When an O atom (neighbours Ga at 1.80 Å (which has 3 O), Ga at 1.86 Å (4 O), Zn at 2.01 Å (4 O); 2.18 Å from the defect) at an O vacancy (charge +2; the missing O was bonded to 1 In, 1 Ga and 1 Zn; nearest metals Zn at 1.9 Å, In at 2.2 Å, Ga at 2.5 Å, Ga at 3.2 Å and Ga at 3.3 Å) in reduced-density amorphous InGaZnO₄ (ρ = 4.75 g cm⁻³) is calculated with r²SCAN with half a core hole (remark: such values missed their lab check; a learned potential made the glass), the chemical shift of the O K absorption edge onset vs. the same atom with the defect absent is 0.15 eV and the shift of the intensity-weighted mean energy of the O K-edge absorption vs. the same atom with the defect absent is 0.03 eV.